With DFT (r2SCAN), we obtain for Ca2MnWO6 in #146 a band gap of the r2SCAN starting point for G0W0 of 1.86 eV.

Calculations on orthorhombic strontium hydride with HSEsol yield a calculated minimum vertical gap between the valence and conduction bands of 4.76 eV, a mass density of 3.46 g/cm³ and an energy relative to the most stable decomposition products of -561 meV per atom. When it is measured, the density is 3.27 g/cm³ (distorted PbCl2 type).

With r2SCAN, we obtain for U2PN2 in #164 a magnetic moment of 0.60 μ_B/atom.

With HSE06, we obtain for DySeF in P4/nmm (remark: 4f levels left out) a calculated bandgap energy of 1.76 eV.

Calculations on SmTaO4 (samarium tantalate) in #36 with r2SCAN+rVV10 yield a mass density of 8.40 g/cm³. In experiments on SmTaO4 (C2/c), the density is 8.55 g/cm³ (X-ray diffraction).

With HSE06, we obtain for Na2H2F3(HF2) in #38 a magnetic moment of 0.00 μ_B/atom.

With G0W0@r2SCAN, we obtain for scheelite hafnium germanate (start: r²SCAN) a lowest direct QP gap from one-shot GW starting from r2SCAN of 6.92 eV and a smallest vertical gap minus band gap by single-shot GW on r2SCAN orbitals of 0.14 eV.

Calculations on Na2AgAs in Cmcm with r2SCAN+rVV10 yield a calculated minimum vertical gap between the valence and conduction bands of 1.01 eV.

Calculations on Ba3O(CO4) in #15 with r2SCAN yield a magnetic moment of 0.00 μ_B/atom.

With r2SCAN, we obtain for Y3Rh in Pnma a magnetic moment of 0.13 μ_B/atom.

Calculations on SrTiN2 in P4/nmm with r2SCAN yield a magnetic moment of 0.00 μ_B/atom.

With r2SCAN+rVV10, we obtain for Cs2MgBr4 in #62 a magnetic moment of 0.00 μ_B/atom.